First-principles data

1. CO adlayer on Si-terminated TaSi2(10-12), slab cell with a surface area of 1.53 nm²: rev-vdW-DF2 (remark: not checked against measurements) mean energy of adsorption per adsorbed species at 0.7 nm⁻² (more negative = stronger binding, zero = unbound) -1.42 eV, mean energy of adsorption per adsorbed species at 2.0 nm⁻² (more negative = stronger binding, zero = unbound) -1.39 eV, mean energy of adsorption per adsorbed species at 3.9 nm⁻² (more negative = stronger binding, zero = unbound) -1.35 eV, mean energy of adsorption per adsorbed species at 5.9 nm⁻² (more negative = stronger binding, zero = unbound) -1.25 eV, mean energy of adsorption per adsorbed species at 9.8 nm⁻² (more negative = stronger binding, zero = unbound) -0.91 eV, mean energy of adsorption per adsorbed species at 13.1 nm⁻² (more negative = stronger binding, zero = unbound) -0.74 eV
2. InGaZnO4 (amorphous, quench rate = 3 K/ps), Ga atom (bonded to 4 O at 1.81 to 1.88 Å), defect-free, melt-quenched sample 2: r2SCAN meta-GGA (remark: such values missed their lab check; a learned potential made the glass) ⁷¹Ga quadrupolar coupling constant C_Q 18.4 MHz, ηQ 0.62
3. polar o-Hf0.5Zr0.5O2 co-doped on the cation sublattice with Lu (3.12%) and Ta (3.12%), fully relaxed Hf15Zr15LuTaO64 supercell, one special quasi-random structure: r2SCAN meta-GGA (remark: not checked against measurements) theoretical band-gap energy (counting any defect levels) 4.20 eV
4. amorphous In-Ga-Zn oxide (In:Ga:Zn = 2:1:3), Zn atom (bonded to 4 O at 1.96 to 2.05 Å) (the lower in coupling of 2 such), defect-free, quenched sample 2: r2SCAN meta-GGA (remark: such values missed their lab check; a learned potential made the glass) ⁶⁷Zn NQCC (C_Q) -18.7 MHz, ηQ 0.26
5. bare Ru(0001), reaction hexyne → C6H9* + H* (by C-H scission; hexyne = 3-hexyne), 1.01 nm² cell: RPBE//r²SCAN+rVV10 (remark: r2SCAN+rVV10 missed its lab check on barriers) ETS − EIS, with the adsorbed state as initial state (IS) 0.42 eV, transition-state energy relative to the separated reactants -1.11 eV
6. gallium arsenide (GaAs), rhenium on the gallium site, neutral, defect concentration 1 × 10²⁰ cm⁻³: PBEsol (partly with r²SCAN force constants) + T-matrix and Boltzmann transport (remark: the same calculation in r2SCAN missed its lab check; from a small supercell, whose images affect the defect strongly) lattice thermal conductivity reduction at 300 K 34 %, extra thermal resistivity at T = 300 K 14 m K/kW
7. vanadium aluminum carbide (V2AlC) (No. 194), interstitial ruthenium atom: r2SCAN meta-GGA (remark: not checked against measurements) E_sol(Ru) vs. bulk Ru 2.96 eV
8. AlMe3 adsorbed on fluorinated anatase TiO2(001), with 4.7 terminal F per nm², coverage 0.78 per nm², reacted: split into AlCH3 (on F and O) and C2H6 (unbound), 2 Al-C bonds opened and 1 C-C bond formed: RPBE-D3//r²SCAN+rVV10 (remark: not checked against measurements; electrons probably enter the slab's conduction band, so it's sensitive to the cell and method; the real surface's reconstruction is left out; counts from the monomer, though the vapour can be largely dimers; other products may be lower) energy change on reactive adsorption of the gas-phase molecule (negative if exothermic) -2.49 eV
9. gaseous Si(OH)2(OEt)⁻, singlet, anion of: ethoxodihydroxosilicon: ωB97X-D3(BJ) zero-point energy 2.660 eV
10. the gas-phase dissociative ionization e⁻ + OsOF → OsF + O⁺ + 2 e⁻: PBE0-D3(BJ)//ωB97X-D3(BJ) (remark: not checked against measurements; includes a large, rough spin-orbit shift) Eth (thermochemical, 0 K) 19.68 eV
11. amorphous Al2O3 on an amorphous InGaZnO4 substrate, In atom (bonded to 5 O at 2.04 to 2.23 Å; 6.5 Å into the amorphous InGaZnO4 from the interface) in a stack: PBEsol ΔSCF on HSE06 geometries (remark: atoms' shifts narrowly missed their lab check; one small model of the interface) In 3d core-level shift with respect to the mean binding energy in the a-InGaZnO4 interior 0.25 eV, initial-state component of the indium 3d chemical shift from the mean peak position inside the amorphous InGaZnO4 0.26 eV, final-state term of ΔEB(In 3d) relative to the mean line inside the a-InGaZnO4 -0.01 eV
12. a-In-Zn-O (cation ratio In:Zn = 1:2), Zn atom (bonded to 5 O; 3.61 Å from the defect) at an O vacancy holding two H (charge +2; as one H on metal and a hydroxyl; the missing O was bonded to 2 In and 2 Zn; nearest metals Zn at 1.9 Å, In at 2.0 Å, In at 2.3 Å, Zn at 3.0 Å and Zn at 3.5 Å): HSE06 on r²SCAN geometries (remark: such values missed their lab check; a learned potential made the glass) ⁶⁷Zn NQCC (C_Q) -18.5 MHz